According to r²SCAN on HSE06 geometries, the Cd-Cd pair (Cd_Ga–Cd_Ga) in hexagonal GaN (charge +1, spin 3/2, about C1 symmetry, nucleus: N with 3 Ga at 1.94 to 1.96 Å and 1 Cd at 2.23 Å, 3.6 Å from the atom with the most spin) (remark: in a test radical the isotropic part was over 25% off the all-electron value) has an a_iso(¹⁴N) of 4.64 MHz and a dipolar hyperfine coupling T of ¹⁴N (A∥ = A_iso + 2T) of 3.16 MHz.
According to HSE, Pt on Zr's site in ZrSiO4 (I41/amd) (remark: this charge state isn't settled) has a distance between Pt and its nearest neighbor O in the -4 charge state of 2.06 Å and a Pt displacement from the ideal lattice site, charge state -4 of 0.73 Å.
At the r²SCAN level, an O vacancy with added NH near the interface of amorphous La2O3 on amorphous SiO2 (1.8 Å into the amorphous La2O3 from interface 1) (remark: one site in one model; a metastable level in HSE06; the glass itself may hold the carrier; the passivant doesn't stay bonded at the defect; its depth differs with its charge; the same calculation in HSE06 missed its lab check) shows a (-1/-2) charge transition level above the a-La2O3 VBM of 2.88 eV.
According to r²SCAN+rVV10, the reaction P-O + HCl → P-Cl + H-O of one molecule with one P-O bond in BPSG oxide with atomic ratios B/Si = 3/14 and P/Si = 2/14 (simulation cell Si28B6P4O75) (one typical scissile bond of 1.56 Å, first coordination shell of the attacked P: 4 O, of the leaving O: 1 P and 1 Si subtending 147°) (remark: the glass is a bond-switching model) has a ZPE correction to the energy of the reactant complex (relative to the isolated molecule and pristine glass) of 0.07 eV and a ZPVE contribution to the reaction energy ΔE_r (w.r.t. the gas-phase reactant and guest-free glass) of 0.13 eV.
According to r²SCAN, an In atom (bonded to 6 O; 3.47 Å from the defect) at an O vacancy with one H 2.9 Å away (charge -1; as H on metal; the missing O was bonded to 2 In, 1 Ga and 1 Zn; the metals nearest to the vacant site are In at 1.4 Å, Ga at 1.7 Å, In at 2.5 Å, Zn at 2.5 Å and In at 3.6 Å) in amorphous 3:1:1 indium-gallium-zinc oxide (remark: not checked against measurements; a learned potential made the glass; metals trap two of the electrons, and in HSE06 such forms are almost never as stable as charge +1; without the cell's charged background, about 0.2 eV higher per unit of positive charge; with the core hole its sign may differ) has an initial-state In 1s binding energy relative to the average for indium in the defect-free film of -0.05 eV and an initial-state chemical shift of the In 1s XPS binding energy from the same atom's defect-free value of 0.03 eV.
According to r²SCAN+rVV10//rev-vdW-DF2, the reaction PF3* → PF2* + F* on Al-terminated Ni2Al3(10-11) (remark: the same calculation in rev-vdW-DF2 missed its lab check; an adsorbate has partly split; no saddle, as the path falls straight to the products; further bonds break past the saddle; the top lies below the separated reactants or products) has an energy barrier of the proposed pathway from the adsorbed reactant of -0.02 eV.
At the r²SCAN level, Mg on Hf's site next to Y on Hf's site in monoclinic HfO2 (P21/c) (in its lowest form at each charge) (remark: the pair may not be bound; not checked against measurements) shows a lowest principal value of the force dipole tensor at defect charge q = -3, Fermi level at the top of the valence band (positive when it dilates the crystal) of 7.6 eV, a middle principal elastic dipole moment at charge -3, Fermi level at VBM (sign convention: positive expands the crystal) of 8.6 eV and an elastic dipole tensor, max. principal value (q = -3, E_F at VBM, > 0 for expansion) of 22.6 eV.
According to rev-vdW-DF2, the band of the Ti-O stretch of OH bonded to Ti (mixed with the bend of OH bonded to Ti; torsion of OH bonded to Ti; the higher in wavenumber of 2 such; 4 modes per cell) on anatase-phase TiO2(001) with 4.7 monodentate OH per nm² (in-plane cell area of 1.3 nm²) (remark: such values missed their lab check in r2SCAN+rVV10; the real surface's full reconstruction is left out) has an intensity-weighted centroid of the harmonic frequencies of 808 1/cm.